Computed values

| Crystal | Symmetry | Case | experiment | Functional | Remark | Surface energy [J/m^2] |
|---|---|---|---|---|---|---|
| GeCSi4 | P-1 | (110) surface, 9.2 Å film | - | GGA-PBEsol | - | 1.90 |
| (100) CoAsP surface | P21, #4 | 10.4 Å thick film | - | GGA-PBE | - | 1.00 |
| θ-TaN | P-6m2 | (11-20) surface, 13.2 Å film | - | r2SCAN+rVV10 | doubtful: it includes the strain energy of another functional's geometry | 3.81 |
| pyrite-type ZnSe2 | Pa-3 | (110) surface, 4.5 Å film | - | LDA | doubtful: it includes the strain energy of another functional's geometry | 0.47 |
| (0001) Mg2Pt3O8 surface | R-3m, #166 | 9.7 Å thick film | - | MACE-MPA-0+D3(BJ) (machine-learned potential) | - | 0.98 |
| (100) CsScF4 surface | I-4m2, #119 | 12.2 Å thick film | - | GGA-PBEsol | - | -0.10 |
| (10-10) HfNi2Sb surface | P63/mmc, #194 | 11.0 Å thick film | - | SevenNet-0 (machine-learned potential) | - | 1.64 |
| (11-20) TaW2MoN4 surface | P3m1, #156 | 5.7 Å thick film | - | GGA-PBE | - | 2.32 |
| (100) GaAl4P5 surface | Imm2, #44 | 7.7 Å thick film | - | r²SCAN | doubtful: it includes the strain energy of another functional's geometry | 1.01 |
| (010) Ca2WN2 surface | C2/m, #12 | 10.3 Å thick film | - | GGA-PBE | - | 0.77 |
| (11-20) MnVC2 surface | P-6m2, #187 | 6.7 Å thick film | - | GGA-PBEsol | doubtful | 3.37 |
| (100) alpha-ThSi2-type lanthanum disilicide surface | I41/amd, #141 | 4.3 Å thick film | - | PET-OMAD-S (machine-learned potential) | - | 0.88 |
| marcasite-type RuP2 | Pnnm | (100) surface, 12.8 Å film | - | PBE+D2 | doubtful: it includes the strain energy of another functional's geometry | 2.90 |
| (010) η2-AlCu surface | - | 4.0 Å thick film | - | LDA | - | 1.53 |
| alpha-Al2O3 | R-3c | (0001) surface, 8.8 Å film | Al2O3 (R-3c): mean surface energy = 1 J/m² (from equilibrium with liquid nickel, sessile drop) | rigid-ion Morse (force field) | - | 2.74 |
| (10-10) alpha-nickel monosulfide surface | P63/mmc, #194 | 12.0 Å thick film | - | GGA-PBE | - | 0.45 |